Compound; Space group; Case; Functional; Result; lab value
ScTe (scandium monotelluride); P63/mmc; nonmagnetic calculation; r2SCAN; "density 5.61 g/cm³; cohesive energy 4.43 eV/atom; states at Fermi level 1.151 per eV per atom"; ScTe (hexagonal, P63/mmc): density 5.65 g/cm³ (298 K)
WFeSi; Cmcm; nonmagnetic calculation; r2SCAN; "density 12.28 g/cm³; cohesive energy 5.92 eV/atom; states at Fermi level 1.418 per eV per atom"; -
Ba3Nb4O13; I4/mmm; nonmagnetic calculation; r2SCAN; volume 14.1 Å³/atom; -
RbBaPaZrO6; P4/nmm; -; r2SCAN; "density 6.68 g/cm³; energy above competing phases 47 meV/atom; cohesive energy 6.62 eV/atom"; -